Computed values

[GGA-PBE] Ta2Nb3N5 (No. 8), +2% biaxial (001) strain at constant perpendicular cell length: ΔE vs. the undeformed cell = 20.47 meV atom⁻¹, average in-plane stress (σxx + σyy)/2 (tensile > 0) = 14.54 GPa
[GGA-PBEsol] AlB2P2As (No. 44), ε_[010] = -2%, uniaxial: ΔE vs. the undeformed cell = 4.429 meV atom⁻¹, σ (uniaxial, tension positive) = -4.757 GPa
[MACE-MPA-0 (machine-learned potential)] alpha-ferric fluoride, shear strain of +1.12% between the [11-20] and [1-100] directions: ΔE vs. the undeformed cell = 0.265 meV atom⁻¹, shear stress = 0.526 GPa
[CHGNet 0.3.0 (machine-learned potential)] PbSrTi2O6 (P4/mmm), +3% shear strain between [110] and [001]: ΔE vs. the undeformed cell = 1.650 meV atom⁻¹, shear stress = 2.045 GPa
[GGA-PBE] tetragonal perovskite lead(II) titanate, (001) in-plane biaxial strain of +1%: ΔE vs. the undeformed cell = 1.369 meV atom⁻¹, average in-plane stress (σxx + σyy)/2 (tensile > 0) = 1.476 GPa
[GGA-PBE] Al6N5P (No. 8), (001) in-plane biaxial strain of -2%: ΔE vs. the undeformed cell = 9.513 meV atom⁻¹, average in-plane stress (σxx + σyy)/2 (tensile > 0) = -6.402 GPa
[Tersoff (force field)] 19H-SiC (P3m1), +1% biaxial strain in the (10-10) plane: ΔE vs. the undeformed cell = 3.554 meV atom⁻¹, average in-plane stress (σxx + σyy)/2 (tensile > 0) = 5.544 GPa
[MACE-MPA-0 (machine-learned potential)] BST 50/50 (No. 225), (001) in-plane biaxial strain of +1.2%: ΔE vs. the undeformed cell = 3.591 meV atom⁻¹, average in-plane stress (σxx + σyy)/2 (tensile > 0) = 3.686 GPa
[GGA-PBEsol] Ge3Si (No. 8), (001) in-plane biaxial strain of +3% (remark: doubtful): ΔE vs. the undeformed cell = 17.87 meV atom⁻¹
[DFT-LDA] HfSSe (No. 11), ε_[001] = +1.6%, uniaxial: ΔE vs. the undeformed cell = 1.916 meV atom⁻¹, σ (uniaxial, tension positive) = 2.011 GPa
[rigid-ion Morse (force field)] cubic strontium titanium trioxide, (001) in-plane biaxial strain of -4.5%: ΔE vs. the undeformed cell = 45.87 meV atom⁻¹, average in-plane stress (σxx + σyy)/2 (tensile > 0) = -14.63 GPa
[PW91] Ba2LaTaO6 (No. 12), (001) in-plane biaxial strain of -2%: ΔE vs. the undeformed cell = 7.456 meV atom⁻¹, average in-plane stress (σxx + σyy)/2 (tensile > 0) = -3.675 GPa
[MACE-MPA-0 (machine-learned potential)] cubic tetranickel nitride, (110) in-plane biaxial strain of +1%: ΔE vs. the undeformed cell = 1.885 meV atom⁻¹, average in-plane stress (σxx + σyy)/2 (tensile > 0) = 2.978 GPa
[MACE-MPA-0 (machine-learned potential)] dichromium tritelluride (No. 148), +1% biaxial (11-20) strain at constant perpendicular cell length: ΔE vs. the undeformed cell = 1.499 meV atom⁻¹, average in-plane stress (σxx + σyy)/2 (tensile > 0) = 0.913 GPa
[r2SCAN meta-GGA] In3GaTe2Se2 (No. 5), ε_[001] = -2.4%, uniaxial: ΔE vs. the undeformed cell = 2.739 meV atom⁻¹, σ (uniaxial, tension positive) = -1.156 GPa
[PET-MAD-S 1.6 (machine-learned potential)] InGaO3 (No. 8), ε_[010] = -1%, uniaxial: ΔE vs. the undeformed cell = 0.905 meV atom⁻¹, σ (uniaxial, tension positive) = -2.390 GPa
[GGA-PBEsol] InGaAlSb3 (No. 156), -3.6% biaxial (0001) strain at constant perpendicular cell length: ΔE vs. the undeformed cell = 33.98 meV atom⁻¹, average in-plane stress (σxx + σyy)/2 (tensile > 0) = -5.096 GPa
[PET-MAD-S 1.6+D3(BJ) (machine-learned potential)] HfZrCl8 (P-1), -2.4% biaxial strain in the (100) plane: ΔE vs. the undeformed cell = 2.128 meV atom⁻¹, average in-plane stress (σxx + σyy)/2 (tensile > 0) = -0.549 GPa
[GGA-PBE] hexagonal-diamond Ge (P63/mmc), +2.4% shear strain between [11-20] and [0001]: ΔE vs. the undeformed cell = 1.531 meV atom⁻¹, shear stress = 0.853 GPa
[PET-OMat-S (machine-learned potential)] tetragonal strontium tin oxide, ε_[001] = +0.75%, uniaxial: ΔE vs. the undeformed cell = 0.508 meV atom⁻¹, σ (uniaxial, tension positive) = 1.570 GPa
[PET-OMAD-S (machine-learned potential)] YInGa2O6 (P-3m1), +3% biaxial strain in the (0001) plane: ΔE vs. the undeformed cell = 14.01 meV atom⁻¹, average in-plane stress (σxx + σyy)/2 (tensile > 0) = 5.906 GPa
[GFN1-xTB (tight binding)] In3GaN3As (No. 156), (11-20) in-plane biaxial strain of +2%: ΔE vs. the undeformed cell = 4.622 meV atom⁻¹, average in-plane stress (σxx + σyy)/2 (tensile > 0) = 1.832 GPa
[r2SCAN meta-GGA] Ru4GeSi3 (No. 146), ε_[0001] = -2.4%, uniaxial: ΔE vs. the undeformed cell = 8.616 meV atom⁻¹, σ (uniaxial, tension positive) = -8.594 GPa
[GGA-PBEsol] MgZn3O4 (No. 25), (001) in-plane biaxial strain of -3%: ΔE vs. the undeformed cell = 7.331 meV atom⁻¹, average in-plane stress (σxx + σyy)/2 (tensile > 0) = -3.343 GPa
[GFN1-xTB (tight binding)] Ge15Si (Pm), -4.5% uniaxial strain along [010]: ΔE vs. the undeformed cell = 15.37 meV atom⁻¹, σ (uniaxial, tension positive) = -4.417 GPa
[PET-OMAD-S (machine-learned potential)] ScInN2 (No. 166), (0001) in-plane biaxial strain of +1.2%: ΔE vs. the undeformed cell = 4.277 meV atom⁻¹, average in-plane stress (σxx + σyy)/2 (tensile > 0) = 4.748 GPa
[PET-MAD-S 1.6 (machine-learned potential)] AuSn2 (Pbca), -1.5% biaxial strain in the (001) plane: ΔE vs. the undeformed cell = 1.276 meV atom⁻¹, average in-plane stress (σxx + σyy)/2 (tensile > 0) = -0.400 GPa
[PET-OMat-S (machine-learned potential)] In6AlSb7 (R3), -1.2% biaxial strain in the (0001) plane: ΔE vs. the undeformed cell = 2.687 meV atom⁻¹, average in-plane stress (σxx + σyy)/2 (tensile > 0) = -1.016 GPa
[GGA-PBE] MgCdTe2 (No. 115), +2.4% uniaxial deformation along [001], cell otherwise fixed (remark: doubtful: it includes the strain energy of another functional's geometry): ΔE vs. the undeformed cell = -5.417 meV atom⁻¹
[GGA-PBE] wurtzite indium mononitride, (11-20) in-plane biaxial strain of -0.75%: ΔE vs. the undeformed cell = 1.145 meV atom⁻¹, average in-plane stress (σxx + σyy)/2 (tensile > 0) = -1.518 GPa
[B3LYP] SnOS (No. 198), ε_[110] = +2%, uniaxial (remark: doubtful: it includes the strain energy of another functional's geometry): ΔE vs. the undeformed cell = -0.021 meV atom⁻¹
[PBEsol+D3(BJ)] MgZnO2 (No. 156), -2.25% biaxial (0001) strain at constant perpendicular cell length: ΔE vs. the undeformed cell = 13.01 meV atom⁻¹, average in-plane stress (σxx + σyy)/2 (tensile > 0) = -8.057 GPa